Computed values

- Ga7AlP3As5 [Cm], N substituting for P (site 3 of 3), 1 in 6: r²SCAN+SOC (remark: doubtful: it includes the strain energy of another functional's geometry) substitution energy E_sub 0.95 eV
- In₃GaAs₄ [P-4m2, No. 115], Ge-for-In substitution (site 3 of 3), 1 in 12: PBEsol (remark: doubtful) substitution energy E_sub 0.78 eV
- Ca2SnO4 [Pbam], C substituting for O (5-fold site), 1 in 32: r2SCAN substitution energy E_sub 8.76 eV
- NbMo₃ [P4/mmm, No. 123], Sn-for-Nb substitution, 1 in 8: PBEsol substitution energy E_sub 1.31 eV
- In₄Ga₂AsSb₅ [P3m1, No. 156], Sn-for-In substitution (site 2 of 4), 1 in 12: PBEsol (remark: doubtful) substitution energy E_sub 0.45 eV
- MgCd₃Te₄ [Amm2, No. 38], As-for-Te substitution (next to 2 Cd and 2 Mg), 1 in 16: GAM (remark: doubtful: it includes the strain energy of another functional's geometry) substitution energy E_sub 1.82 eV
- Sc₅Ge₃ [P6₃/mcm, No. 193], Na-for-Sc substitution (15-fold site), 1 in 20: r²SCAN+D3(BJ) substitution energy E_sub 1.99 eV
- CaLaIr [Pnma], Hf substituting for Ca, 1 in 8: SevenNet-0 (machine-learned potential) (remark: doubtful: it relaxed to a cell whose proportions differ from the given one's by over 8%) substitution energy E_sub 0.44 eV
- Hf₂Ta₂Se₇Te [Pm, No. 6], Cl-for-Se substitution (site 5 of 7), 1 in 14: BEEF-vdW substitution energy E_sub -0.51 eV
- BaPdAg [P-6m2], Pt substituting for Ag, 1 in 12: HSE06 (remark: doubtful) substitution energy E_sub -0.74 eV
- La₃CoBi [R-3m, No. 166], Al-for-Co substitution, 1 in 7: HSE06 substitution energy E_sub 1.32 eV
- Cu₆Zn₅Ge [P2/m, No. 10], Ni-for-Cu substitution (next to 4 Cu, 2 Ge and 6 Zn), 1 in 12: SevenNet-0 (machine-learned potential) substitution energy E_sub -0.47 eV
- RhBiS [P2₁3, No. 198], Sb-for-Bi substitution, 1 in 8: PBEsol substitution energy E_sub -0.45 eV
- Ca₃PdGa₃Ge₂ [P31m, No. 157], Si-for-Ge substitution, 1 in 6: optB88-vdW (remark: doubtful: it includes the strain energy of another functional's geometry) substitution energy E_sub 0.32 eV
- In₃Ga₃As₄Sb₂ [Pm, No. 6], Te-for-As substitution (site 4 of 4), 1 in 8: r²SCAN-L (remark: doubtful) substitution energy E_sub 0.29 eV
- sphalerite (zinc sulphide), Pb-for-Zn substitution, 1 in 16: WC (remark: doubtful: it includes the strain energy of another functional's geometry) substitution energy E_sub 1.95 eV